Calculated properties

Crystal; Symmetry; Case; Functional; Remark; Formation enthalpy [eV atom⁻¹]; measured
Ba₃V₂MoO₉; P1, triclinic; -; PBE+U; -; -2.81; -
W₂Mo₂GeSi₇; Pm, monoclinic; -; LDA; doubtful: it includes the strain energy of another functional's geometry; -0.45; -
SnMoTe₄; P3m1, trigonal; -; PET-OMAD-S (machine-learned potential); doubtful: it includes the strain energy of another functional's geometry; -0.01; -
Sr₃RhFeO₆; R3̄c, rhombohedral; -; PBE+U; -; -2.44; -
Sr₄LaMn₅O₁₃; Pm, monoclinic; -; PBE+U; -; -2.67; -
Sc₂InGaO₆; P3̄m1, trigonal; -; LDA; -; -2.82; -
Li₂Zn; R3m, rhombohedral; -; rev-vdW-DF2; -; -0.05; -
AlMoCo6; P4/mmm; -; PBE; -; -0.12; -
TiMnPb2Si2; C2/m; -; PBEsol; -; 0.19; -
Hf2TiSiO8; I-4m2; -; PBE; -; -3.26; -
Ge₅Sn; P3m1, trigonal; -; MACE-MPA-0 (machine-learned potential); -; 0.03; -
rock-salt indium antimonide; -; -; revTPSS; -; 0.02; InSb (zincblende, F-43m): formation enthalpy -29.3 kJ/mol (298 K)
Ga₂B₄N₅As; P3m1, trigonal; -; LDA; doubtful: it includes the strain energy of another functional's geometry; -0.70; -
Zn2HgSn; Cm; -; vdW-DF2; doubtful: it includes the strain energy of another functional's geometry; 0.31; -
Mn₂CrSO₇; P2₁, monoclinic; -; PBE+U; -; -1.87; -
Al₂AsSb; P4̄m2, tetragonal; -; PBEsol+D3(BJ)+SOC; -; -0.17; -
BaSrHfSnO6; F-43m; -; PW91; doubtful: it includes the strain energy of another functional's geometry; -2.96; -
Mg₂SiO₄ (magnesium orthosilicate); P3̄m1, trigonal; -; r²SCAN; -; -3.01; Mg2SiO4 (Pnma): formation enthalpy -2174 kJ/mol (298 K)
SnGeSb₄Se₈; C2/m, monoclinic; -; LDA; doubtful: it includes the strain energy of another functional's geometry; -0.23; -
YInN₂; P4/mmm, tetragonal; -; PBEsol; -; -0.83; -
Pb₅Se₂Te₃; R3m, rhombohedral; -; PBE; -; -0.32; -
SnSi₄C₅; Imm2, orthorhombic; -; AM05; doubtful: it includes the strain energy of another functional's geometry; 0.00; -
MgZnO2; P3m1; -; PBEsol; doubtful: it includes the strain energy of another functional's geometry; -2.06; -
HgSbSe2; R-3m; -; PBE; -; -0.13; -
Li2AgSn; F-43m; -; r2SCAN+D3(BJ); doubtful: it includes the strain energy of another functional's geometry; -0.40; -
MgHgZn₂S₄; P3m1, trigonal; P3m1 order with 10% unlike pairs; r²SCAN; -; -0.92; -
LaMnPS; P4/nmm; -; MACE-MPA-0 (machine-learned potential); doubtful: it relaxed to a cell whose proportions differ from the given one's by over 8%; -1.08; -
Co₃Au₃Sn₂; P6̄m2, hexagonal; -; PET-OMat-S (machine-learned potential); -; 0.18; -
Ag₃SiP₇; P2₁/m, monoclinic; -; SCAN; doubtful: it includes the strain energy of another functional's geometry; -0.06; -
HgSiO₃; C2/m, monoclinic; -; vdW-DF; doubtful: it includes the strain energy of another functional's geometry; -1.62; -
HfZrCN; Pm, monoclinic; -; LDA; doubtful: it includes the strain energy of another functional's geometry; -1.64; -
Pb₂SnTiO₆; Pmm2, orthorhombic; -; r²SCAN; -; -2.05; -